DFT results

compound  symmetry  case  theory  remark  result
the gas-phase ligand exchange Ti(N(CH3)2)3Cp + SiH2Cl2 → Ti(N(CH3)2)2CpCl + SiH2ClN(CH3)2  -  -  PW6B95-D3(BJ)//ωB97X-D3(BJ)  not checked against measurements  298 K reaction enthalpy -86.7 kJ mol⁻¹
amorphous phase of In-Ga-Zn-O with 1:3:6 cation stoichiometry  -  O atom (neighbours Zn at 1.90 Å (which has 2 O), In at 2.07 Å (5 O), In at 2.13 Å (5 O); 3.03 Å from the defect) at an O vacancy holding one H (charge 0; as H on metal; the missing O was bonded to 1 Ga and 3 Zn; nearest metals Zn at 1.5 Å, Zn at 1.9 Å, Zn at 2.3 Å, Ga at 2.5 Å and In at 3.6 Å)  DFT (r2SCAN)  a learned potential made the glass; it may ionize in a larger cell; this form is never the stable one in HSE06  s-orbital spin population in the atom's PAW sphere 0.006 electrons; p-orbital spin population in the atom's PAW sphere 0.039 electrons
hafnon (hafnium silicate)  -  As at an interstitial site (As(i)), Δμi = 0 for all elements, relative to the elemental phases  hybrid DFT (HSE06)  a lower state may be missing; not checked against measurements  formation energy (EF = Eg/2) 8.33 eV; lowest-formation-energy charge state at midgap 3 e; defect formation energy at the valence band maximum (q = +3) -2.54 eV; defect formation energy at the valence band maximum (q = +1) 4.82 eV; defect formation energy at the valence band maximum (q = -1) 13.12 eV; defect formation energy at the valence band maximum (q = -3) 23.33 eV
amorphous-phase In2O3  -  In atom (bonded to 4 O at 2.03 to 2.11 Å), defect-free, melt-quenched sample 7  HSE06 on r2SCAN geometries  such values missed their lab check, which had only other elements; a learned potential made the glass  ¹¹⁵In quadrupolar coupling constant C_Q -297 MHz
amorphous ZrF4  -  reaction ZrI2* + 2 F* → Zr vacancy + ZrF2I2(g) at a top Zr atom (originally bonded to 6 F), 1.39 nm² cell  HSE06-D3(BJ)//r2SCAN+rVV10  not checked against measurements; one site of one small amorphous model  etch product desorption energy 2.53 eV
ordered Hf0.5Zr0.5O2  Cmmm  Li dopant on a Hf site (Li(Hf))  DFT (r2SCAN)  this charge state isn't settled  Li–O nearest-neighbour bond length for charge 0 1.88 Å; displacement of Li from the lattice site in charge state 0 0.46 Å; Li–O nearest-neighbour bond length for charge -2 2.12 Å; displacement of Li from the lattice site in charge state -2 0.10 Å
c-boron nitride  -  Si–O defect pair (Si(B)–O(N)), charge +1, spin 1/2, about Cs symmetry, nucleus: B with 4 N at 1.56 to 1.58 Å, 2.44 Å from the atom with the most spin  hybrid DFT (HSE06)  this charge is never the stable one  nuclear quadrupole coupling constant of ¹¹B 0.23 MHz; EFG asymmetry parameter η 0.22; Voronoi spin population of the atom 0.005 electrons; s-orbital spin population in the atom's PAW sphere 0.001 electrons; p-orbital spin population in the atom's PAW sphere 0.001 electrons
interstitial O in amorphous In-Zn oxide (In:Zn = 1:2)  -  -  HISS  a learned potential made the glass; not checked against measurements; it may sooner change its charge at most sites; a lower hop is often missed  standard deviation over sites of the lowest single-hop barrier (charge 0, the O-O bond passes to another pair of O) 0.25 eV